Relaxed structures from a DFT study of an O vacancy near the interface of SiO2 on the polar faces of Al0.25Ga0.75N

They can include metastable forms and reference structures, such as a clean host or a free molecule. Learned potentials proposed many of the starting structures, and made any amorphous part.

A periodic cell (Al40Ga118H12N150O145Si66, charge +1, net moment 1 μB), relaxed in HSE06:
531
Lattice="11.0371 11.4701 0 -11.9201 11.4701 0 0.8757 -0.6175 24.9292" pbc="T T T"
N -2.982 7.176 0.498
N -9.174 8.835 0.46
N 2.303 8.835 0.459
N -3.424 18.645 0.497
N -6.851 11.062 0.605
N 4.626 11.061 0.601
N -2.073 4.155 0.696
N 3.297 5.713 0.733
N 0.164 6.443 0.721
N -6.054 7.931 0.703
N 5.424 7.93 0.701
N -2.515 15.624 0.703
N 2.856 17.183 0.734
N -0.277 17.912 0.723
N -5.679 16.36 0.761
N 5.8 16.36 0.756
N -1.105 1.131 0.942
N 1.037 3.391 0.863
N -0.72 9.563 0.86
N -3.692 10.32 0.866
N 7.786 10.318 0.859
N -10.034 11.881 0.881
N 1.443 11.882 0.883
N -1.547 12.602 0.95
N -4.693 13.372 0.889
N 6.785 13.372 0.88
N 0.595 14.86 0.868
N -1.161 21.031 0.856
N -7.784 14.161 0.966
N 3.695 14.161 0.965
Ga -1.182 7.711 1.24
Ga -7.383 9.298 1.225
Ga 4.096 9.298 1.223
Ga -1.624 19.18 1.24
Ga -0.322 4.696 1.347
Ga -3.448 5.405 1.255
Ga 1.924 7.031 1.275
Ga -4.257 8.509 1.315
Ga 7.222 8.509 1.312
Al -10.422 10.062 1.288
Al 1.057 10.062 1.29
Ga -8.172 12.315 1.323
Ga 3.307 12.315 1.322
Ga -3.89 16.876 1.258
Ga 1.483 18.501 1.277
Ga -2.464 2.391 1.413
Ga 2.79 3.97 1.435
Al 5.021 6.171 1.385
Al 9.49 10.853 1.442
Ga -5.125 11.552 1.364
Ga 6.354 11.552 1.357
Ga -2.906 13.862 1.422
Ga 2.35 15.44 1.435
Ga -0.763 16.166 1.352
Al 4.581 17.641 1.384
Al 0.595 1.652 1.465
Al -1.989 10.853 1.45
Al 0.153 13.121 1.471
Ga -6.01 14.638 1.514
Ga 5.47 14.638 1.508
N -3.44 5.451 3.246
N -1.202 7.722 3.221
N -7.369 9.228 3.229
N 4.109 9.228 3.227
N 1.106 9.983 3.211
N -1.644 19.191 3.22
N 0.664 21.453 3.208
N 0.63 1.644 3.329
N -0.307 4.691 3.293
N 5.009 6.219 3.286
N 1.975 7.014 3.264
N -4.316 8.485 3.266
N 7.163 8.484 3.262
N -2.031 10.795 3.325
N 9.447 10.794 3.316
N -5.142 11.559 3.318
N 6.336 11.559 3.309
N -8.19 12.325 3.297
N 3.289 12.325 3.296
N 0.188 13.114 3.336
N -0.748 16.161 3.3
N -3.882 16.92 3.251
N 4.568 17.69 3.285
N 1.534 18.484 3.265
N 2.81 3.998 3.369
N -2.943 13.876 3.368
N 8.535 13.876 3.357
N -6.008 14.675 3.427
N 5.471 14.676 3.42
N 2.369 15.468 3.371
Ga 1.032 3.437 3.947
Ga -2.085 4.211 3.925
Al 3.264 5.75 3.911
Ga 0.167 6.482 3.875
Ga -2.962 7.221 3.895
Al -6.052 7.989 3.866
Al 5.426 7.989 3.865
Al 2.388 8.758 3.885
Ga -0.692 9.5 3.866
Ga -3.815 10.273 3.92
Ga 7.663 10.274 3.914
Ga -6.903 11.02 3.921
Ga 4.578 11.02 3.919
Ga -9.968 11.798 3.877
Ga 1.514 11.797 3.879
Ga -1.592 12.594 3.937
Ga 9.885 12.594 3.928
Ga -7.798 14.125 3.95
Ga 3.685 14.125 3.948
Ga -2.527 15.682 3.932
Al -5.598 16.448 3.923
Al 5.883 16.447 3.921
Al 2.824 17.221 3.91
Ga -0.274 17.954 3.876
Ga -3.404 18.694 3.895
Al 1.946 20.23 3.885
Ga -1.135 20.972 3.861
Ga -4.707 13.344 3.976
Ga 6.772 13.343 3.969
Ga 0.593 14.907 3.95
N 3.236 5.757 5.815
N -6.06 8.029 5.781
N 5.419 8.028 5.779
N 2.408 8.74 5.814
N -0.7 9.514 5.819
N -9.979 11.811 5.825
N 1.501 11.812 5.829
N -5.592 16.446 5.821
N 5.888 16.446 5.818
N 2.796 17.229 5.814
N 1.966 20.212 5.815
N -1.142 20.984 5.811
N 0.997 3.445 5.879
N -2.035 4.216 5.874
N 0.189 6.453 5.852
N -2.952 7.248 5.85
N -3.85 10.311 5.885
N 7.627 10.31 5.874
N -6.878 11.01 5.889
N 4.602 11.009 5.886
N -1.597 12.584 5.88
N 9.881 12.583 5.864
N -4.723 13.312 5.919
N 6.754 13.31 5.905
N -7.805 14.12 5.892
N 3.677 14.12 5.889
N 0.558 14.914 5.886
N -2.477 15.684 5.886
N -0.252 17.925 5.854
N -3.394 18.718 5.851
Al -0.293 4.697 6.449
Al 1.93 6.983 6.418
Al -7.333 9.256 6.446
Al 4.148 9.256 6.445
Ga 1.063 10.032 6.449
Ga -2.042 10.78 6.449
Ga 9.434 10.782 6.442
Ga 2.347 15.431 6.447
Al -0.731 16.171 6.447
Al 1.491 18.455 6.417
Ga 0.615 21.504 6.449
Ga 0.618 1.623 6.466
Ga 2.78 3.961 6.451
Ga -3.395 5.464 6.512
Ga 5.012 6.252 6.495
Ga -1.172 7.742 6.454
Ga -4.301 8.505 6.491
Ga 7.177 8.51 6.491
Al -5.154 11.556 6.48
Al 6.328 11.558 6.479
Ga -8.221 12.311 6.476
Ga 3.264 12.312 6.474
Ga 0.183 13.092 6.469
Ga -2.934 13.869 6.461
Ga 8.544 13.868 6.451
Ga -6.026 14.662 6.48
Ga 5.461 14.659 6.482
Ga -3.84 16.94 6.511
Ga 4.575 17.719 6.494
Ga -1.614 19.218 6.454
N -0.293 4.668 8.334
N 1.932 6.962 8.324
N -0.73 16.142 8.337
N 1.494 18.434 8.325
N 0.651 1.579 8.412
N 2.811 3.92 8.388
N -1.199 7.772 8.404
N -7.296 9.234 8.364
N 4.184 9.233 8.361
N -10.412 10.095 8.417
N 1.074 10.095 8.419
N -2.034 10.771 8.401
N 9.441 10.767 8.381
N -5.16 11.579 8.383
N 6.323 11.578 8.377
N -8.245 12.353 8.436
N 3.236 12.356 8.431
N 0.212 13.047 8.426
N -2.937 13.854 8.401
N 8.539 13.856 8.371
N -6.056 14.7 8.441
N 5.429 14.7 8.438
N 2.376 15.392 8.384
N -1.642 19.244 8.404
N -3.439 5.447 8.467
N -6.412 6.249 8.491
N 5.063 6.248 8.492
N -4.342 8.483 8.46
N 7.137 8.482 8.459
N -3.883 16.916 8.472
Ga 0.12 6.461 8.929
Ga 2.391 8.759 8.904
Al -7.808 14.147 8.932
Al 3.683 14.147 8.93
Ga -0.318 17.944 8.925
Ga 1.943 20.237 8.904
Ga 1.032 3.39 9.028
Ga -2.06 4.165 9.009
Ga 3.279 5.684 9.02
Ga -3.824 10.279 8.986
Ga 7.662 10.285 8.993
Ga -6.919 11.04 9.021
Ga 4.567 11.042 9.017
Al -9.966 11.84 9.037
Al 1.528 11.836 9.041
Ga -1.595 12.57 8.959
Ga 9.869 12.572 8.963
Ga -4.728 13.381 8.995
Ga 6.771 13.381 9.013
Ga 0.605 14.868 9.018
Ga -2.496 15.654 8.992
Ga 2.844 17.156 9.018
Ga -2.961 7.239 9.098
Al -6.054 8.007 9.142
Al 5.426 8.008 9.142
Ga -0.686 9.529 9.062
Al -5.603 16.426 9.128
Al 5.883 16.423 9.127
Ga -3.405 18.718 9.097
Ga -1.142 21.011 9.069
N 2.369 8.685 10.841
N -7.834 14.193 10.77
N 3.65 14.198 10.767
N 1.92 20.165 10.841
N -2.044 4.106 10.921
N 0.157 6.489 10.855
N -3.79 10.296 10.909
N 7.698 10.29 10.911
N -1.615 12.593 10.918
N 9.858 12.585 10.865
N -2.473 15.579 10.928
N -0.28 17.965 10.852
N 0.991 3.308 10.976
N 3.205 5.721 11.005
N -2.942 7.248 11.043
N -6.939 11.024 11.024
N 4.534 11.022 11.007
N -9.93 11.856 10.99
N 1.556 11.859 10.998
N -4.668 13.39 10.972
N 6.814 13.384 10.964
N 0.56 14.788 10.964
N 2.768 17.197 11.004
N -3.384 18.71 11.042
N -6.134 8.081 11.138
N 5.346 8.077 11.137
N -0.637 9.582 11.068
N -5.608 16.4 11.092
N 5.875 16.403 11.09
N -1.093 21.047 11.075
Al 1.879 6.952 11.157
Al 1.443 18.43 11.151
Al -2.91 13.846 11.374
Al 0.544 1.538 11.546
Ga -0.282 4.671 11.514
Ga -2.047 10.801 11.484
Ga 9.433 10.834 11.535
Ga -5.131 11.579 11.517
Ga 6.357 11.582 11.509
Ga -8.129 12.468 11.482
Ga 3.376 12.474 11.497
Al 0.145 13.03 11.535
Al 8.583 13.838 11.539
Ga -0.695 16.159 11.496
Ga 2.743 3.893 11.64
Al 3.949 9.333 11.642
Ga 1.197 10.043 11.564
Ga -10.305 10.051 11.559
Ga -6.118 14.563 11.577
Ga 5.384 14.552 11.565
Ga 2.323 15.368 11.634
Ga -3.774 16.889 11.648
Ga -3.317 5.404 11.652
Ga -1.141 7.729 11.732
Ga -4.265 8.538 11.67
Ga 7.218 8.547 11.676
Al -7.54 9.33 11.651
Ga -1.587 19.213 11.733
Ga 4.965 6.221 11.794
Ga 4.536 17.686 11.792
O -6.846 13.463 13.026
O 4.615 13.456 13.022
O -8.788 9.725 13.102
O 2.66 9.735 13.097
O 0.228 0.932 13.156
H 2.808 3.785 13.163
O -0.105 5.157 13.246
O -0.148 12.494 13.184
O 8.874 13.601 13.228
H 2.35 15.248 13.158
O -0.544 16.607 13.238
H -0.945 7.869 13.251
O 6.489 11.399 13.278
O -4.857 11.542 13.286
H -1.398 19.292 13.258
O -2.79 5.26 13.368
O 7.523 8.918 13.443
O -3.983 8.975 13.432
O -3.243 16.656 13.357
O 4.971 6.044 13.62
O 4.539 17.521 13.618
O 9.073 11.04 13.719
O -2.355 11.043 13.751
Si 9.853 12.547 13.939
Si -3.981 10.448 14.043
Si 7.489 10.409 14.03
Si -1.523 12.469 14
Si -1.403 5.237 14.18
Si -1.85 16.653 14.157
O 3.263 7.695 14.62
Si -6.728 13.747 14.637
Si 4.747 13.737 14.636
O 2.844 19.168 14.639
Si -8.465 9.276 14.681
Si 2.987 9.273 14.675
O -5.537 14.873 14.766
O 5.92 14.878 14.77
O 4.369 10.047 14.903
O -7.079 10.055 14.904
Si 4.127 6.356 14.957
Si 3.703 17.825 14.96
O -8.195 14.194 15.137
O 3.271 14.178 15.138
O -1.801 15.302 15.053
O -1.319 3.996 15.203
O 2.988 5.228 15.233
O -1.399 6.545 15.169
O 2.558 16.696 15.224
O -1.809 17.906 15.2
O -0.848 1.454 15.47
O 6.901 10.469 15.547
O 5.15 12.479 15.548
O -1.257 12.872 15.527
O -4.568 10.504 15.552
O -6.326 12.49 15.554
O 1.151 3.23 15.672
O 0.699 14.724 15.665
Si 2.678 3.75 15.817
O -9.579 9.547 15.82
O 1.864 9.538 15.807
Si 5.356 10.911 15.846
Si 2.244 15.223 15.813
O -3.738 5.576 15.887
Si -6.118 10.927 15.865
O -4.174 17.041 15.881
Si -0.414 2.946 15.995
Si -0.851 14.412 15.989
Si -4.819 15.539 16.067
Si 6.668 15.533 16.062
O -6.433 6.565 16.329
O 5.033 6.574 16.325
Si -2.544 6.65 16.287
Si -2.971 18.098 16.291
O -2.852 8.248 16.522
O 8.677 8.231 16.494
O -0.57 9.636 16.643
O -0.983 21.106 16.641
O -3.799 14.476 16.73
O 7.69 14.473 16.723
O -6.013 15.737 17.139
O 5.476 15.726 17.145
Si 0.958 9.379 17.161
Si 0.541 20.854 17.165
Si 9.49 9.367 17.338
O 4.87 10.563 17.338
O 2.96 3.787 17.384
Si -2.014 9.37 17.353
O -6.59 10.572 17.355
O 2.504 15.262 17.381
O -1.323 14.578 17.53
O -0.862 3.047 17.558
O -2.874 10.723 17.62
O 8.617 10.71 17.605
Si 5.568 5.762 17.66
O -2.025 6.159 17.738
Si 5.142 17.221 17.663
O -2.473 17.612 17.749
O 1.071 7.927 17.913
O 0.648 19.398 17.914
Si -2.416 2.95 18.058
Si -2.868 14.437 18.065
O -10.036 10.53 18.233
O 1.419 10.529 18.224
O -4.567 6.259 18.491
O 6.903 6.267 18.484
Si 3.114 4.601 18.747
O 4.369 5.631 18.721
Si 2.679 16.071 18.747
O 3.935 17.096 18.717
O -1.607 8.901 18.849
O -3.014 13.045 18.839
O 8.431 13.034 18.838
O -2.038 20.361 18.838
Si -3.057 5.756 18.921
Si -6.544 11.011 18.913
Si 4.93 10.996 18.895
Si -3.443 11.5 18.947
Si 8.033 11.484 18.93
Si -3.514 17.232 18.93
O 1.811 5.53 18.978
O 1.379 17.002 18.988
O -2.905 4.144 19.055
O 6.463 11.365 19.141
O 4.056 12.348 19.115
O -7.43 12.356 19.119
O -3.369 15.617 19.067
O -5.016 11.409 19.159
Si 1.374 7.057 19.278
Si 0.941 18.53 19.282
O 3.386 3.421 19.802
O -7.021 9.725 19.795
O 4.448 9.716 19.785
Si -10.23 11.085 19.759
Si 1.242 11.082 19.754
O 2.95 14.883 19.792
O 2.104 1.163 19.967
O 2.607 7.795 20.011
O 1.666 12.628 19.957
O 2.168 19.274 20.02
Si -8.337 13.316 20.08
Si 3.148 13.308 20.072
Si -1.528 9.832 20.183
Si 9.955 9.826 20.171
O 8.665 10.774 20.241
O 11.197 10.845 20.173
O -0.288 10.855 20.178
O -2.575 6.474 20.279
O 0.091 6.894 20.273
O -2.817 10.784 20.256
O -3.024 17.948 20.284
O -0.352 18.359 20.267
Si -8.204 9.098 20.72
Si 3.269 9.09 20.712
O 2.14 10.242 20.795
O -9.328 10.254 20.805
Si -1.304 7.117 21.053
Si -1.744 18.586 21.052
O -1.456 8.71 21.319
O -1.895 20.177 21.313
O -7.579 13.358 21.501
O 3.897 13.354 21.497
O -6.119 11.224 22.103
O 5.349 11.219 22.106
O -7.836 8.655 22.244
O 3.638 8.65 22.237
O -1.391 6.462 22.562
Si -6.672 12.634 22.601
Si 4.802 12.634 22.601
O -1.831 17.928 22.56
O 5.363 4.208 23.238
O -5.332 8.64 23.185
O 6.147 8.638 23.182
O 4.922 15.679 23.236
O 0 4.292 23.3
O 1.565 7.313 23.266
O -0.441 15.759 23.306
O 1.127 18.779 23.265
O -1.262 1.922 23.393
O -2.694 4.103 23.402
O 2.765 4.704 23.36
O -4.079 6.259 23.412
O 7.4 6.257 23.411
O -5.486 13.419 23.382
O -1.707 13.392 23.4
O 5.991 13.418 23.378
O -3.134 15.575 23.407
O 2.324 16.171 23.361
O 1.555 0.871 23.525
Ga -5.451 10.379 23.54
Ga 6.027 10.377 23.537
O 1.11 12.343 23.529
O 4.679 6.618 23.563
O -2.746 8.331 23.59
O 8.736 8.328 23.584
Si 2.712 8.377 23.56
O 10.343 10.345 23.646
O -3.708 10.908 23.6
O 7.77 10.905 23.592
O 4.237 18.088 23.565
Si 2.272 19.845 23.563
Ga 1.203 5.572 23.694
Si -2.523 6.746 23.687
O -9.453 9.86 23.692
O 2.03 9.864 23.689
O -1.136 10.346 23.65
O -7.786 12.124 23.744
O 3.688 12.135 23.747
Ga -4.898 15.191 23.736
Ga 6.581 15.189 23.732
Ga 0.764 17.039 23.696
Si -2.964 18.212 23.685
Si -1.263 3.465 23.808
Si -1.705 14.934 23.815
Ga -0.192 0.59 23.889
Si 4.213 5.081 23.861
Si -5.325 7.238 23.856
Si 6.153 7.237 23.855
Ga -0.635 12.061 23.896
Si 3.772 16.55 23.861
Si -2.608 9.854 24.026
Si 8.871 9.852 24.019
Si -9.192 11.411 24.052
Si 2.285 11.415 24.054
H 1.94 2.754 24.768
H 0.099 9.046 24.77
H -3.853 12.724 24.795
H 7.624 12.725 24.786
H 1.498 14.221 24.774
H -0.34 20.512 24.766
H -6.811 13.58 24.883
H 4.665 13.578 24.881
